How well do first-principles methods describe Cu2CdSiTe4 (I-42m)?

Lattice constant c
- calculated, DFT-PBE: 11.97 Å
- expt.: 11.79 Å (tetragonal)
- expt.: 11.771 Å (tetragonal)
- expt.: 11.811 Å (stannite, 300 K)
- expt.: 11.802 Å (tetragonal)

Lattice constant a
- calculated, DFT-PBE: 6.208 Å
- expt.: 6.12 Å (tetragonal)
- expt.: 6.073 Å (tetragonal)
- expt.: 6.11 Å (stannite, 300 K)

Density
- calculated, DFT-PBE: 5.603 g/cm³
- calculated, B3LYP: 5.41 g/cm³
- expt.: 5.8811 g/cm³ (tetragonal, calculated from X-ray cell)
- expt.: 5.86 g/cm³ (stannite, 300 K, X-ray)